Calculated properties

SnSi₅Ge₆ in Cm, Sn_Si× center (site 4 of 5), supercell size: 36 atoms / DFT (PBE) / mean radial shift ⟨Δr⟩ of the defect's first neighbours (negative if inward) 0.166 Å / maximum host-atom displacement 0.171 Å
B₃PSb₂ in P3m1, P_B× center (next to 3 P and 1 Sb), +1% equibiaxial strain in (0001) ∥ cubic {111}, supercell size: 54 atoms / DFT (PBEsol) / mean radial shift ⟨Δr⟩ of the defect's first neighbours (negative if inward) 0.272 Å / maximum host-atom displacement 0.347 Å